Computed values

r²SCAN+rVV10 predicts that (dimethylamino)trimethylsilane adsorbed on Ta (110), bare (1.23 nm² surface unit cell) has a d(N_ads–Ta_surf), shortest of 2.39 Å, a maximum fractional increase in the molecule's Si-N bond length upon adsorption of 6 % and a Q_Bader(adsorbate) of -0.13 e.